Computed values

LaAuSe2 (Pbcm) was studied in r²SCAN+rVV10 shifted to the HSE06 gap, where its refractive index at 589 nm for light polarized along a equals 3.43, its nb(589 nm) equals 3.68 and its n (E ∥ c, λ = 589 nm) equals 3.98.

K4ScPu3O8 (R-3m) was studied in r²SCAN shifted to the HSE06 gap, where its no(589 nm) equals 2.97 and its n (E ∥ c, λ = 589 nm) equals 1.96.

Rb3AuHCl (P21/m) was studied in r²SCAN+rVV10 shifted to the HSE06 gap, where its refractive index n for 589 nm light polarised almost normal to the a–b plane equals 1.84, its refractive index at 589 nm for light polarized at 7° to a equals 1.87 and its nb(589 nm) equals 1.90.

C22H28MgN2O10 (No. 2) was studied in r²SCAN+rVV10 shifted to the HSE06 gap, where its refractive index n for 589 nm light polarised at 53° to the c axis equals 1.48, its refractive index at 589 nm for light polarized at 23° to b equals 1.83 and its refractive index n for 589 nm light polarised at 39° to the c axis equals 2.06.

AgBiS2 (I41/amd) was studied in r²SCAN shifted to the HSE06 gap, where its no(589 nm) equals 4.24 and its n (E ∥ c, λ = 589 nm) equals 4.22.

Within r²SCAN shifted to the HSE06 gap, zinc tungstate (No. 14) is found to have a refractive index n for 589 nm light polarised at 21° to the c axis of 2.48, a nb(589 nm) of 2.52 and a refractive index at 589 nm for light polarized at 43° to a of 2.64. In experiments on ZnWO4 (P2/c), the refractive index is 2.19 (single crystal, at 633 nm).

Within r²SCAN+U+rVV10 shifted to the HSE06 gap, SrIn2CrBr6 (P-1) is found to have a refractive index n for 589 nm light polarised at 51° to the c axis of 1.97, a refractive index at 589 nm for light polarized at 38° to a of 2.01 and a refractive index at 589 nm for light polarized at 31° to b of 2.02.

PaRuV2O8 (Cmmm) was studied in r²SCAN+U shifted to the HSE06 gap, where its refractive index at 589 nm for light polarized along a equals 3.56, its nb(589 nm) equals 5.32 and its n (E ∥ c, λ = 589 nm) equals 3.13.

Within r²SCAN+rVV10 shifted to the HSE06 gap, C9H10N2OS (P21) is found to have a nb(589 nm) of 1.75, a refractive index n for 589 nm light polarised at 29° to the c axis of 1.84 and a refractive index at 589 nm for light polarized at 44° to a of 1.94.

Within r²SCAN+rVV10 shifted to the HSE06 gap, Ag2Br6K2Mg (No. 12) is found to have a refractive index n for 589 nm light polarised at 18° to the c axis of 1.84, a nb(589 nm) of 1.88 and a refractive index at 589 nm for light polarized at 13° to a of 1.93.

AgBa2InO4 (No. 123) was studied in r²SCAN shifted to the HSE06 gap, where its no(589 nm) equals 2.09 and its n (E ∥ c, λ = 589 nm) equals 2.18.

Rb3DyHo2O6 (C2/m) was studied in r²SCAN shifted to the HSE06 gap, where its refractive index at 589 nm normal to the ab plane equals 1.81, its refractive index at 589 nm for light polarized along a equals 1.88 and its nb(589 nm) equals 1.88.

Within r²SCAN shifted to the HSE06 gap, BaErReN4 (P21/m) is found to have a nb(589 nm) of 2.41, a refractive index at 589 nm normal to the ab plane of 2.46 and a refractive index at 589 nm for light polarized along a of 2.56.

Within r²SCAN+rVV10 shifted to the HSE06 gap, Cl6HoInSn (No. 149) is found to have a no(589 nm) of 2.04 and a n (E ∥ c, λ = 589 nm) of 1.98.

Within r²SCAN+rVV10 shifted to the HSE06 gap, C22H22N6O4 (P-1) is found to have a refractive index at 589 nm for light polarized at 43° to a of 1.71, a refractive index n for 589 nm light polarised at 32° to the c axis of 1.77 and a refractive index at 589 nm for light polarized at 39° to b of 1.96.

Within r²SCAN shifted to the HSE06 gap, BiF8NaZn2 (No. 65) is found to have a refractive index at 589 nm for light polarized along a of 1.60, a nb(589 nm) of 1.58 and a n (E ∥ c, λ = 589 nm) of 1.61.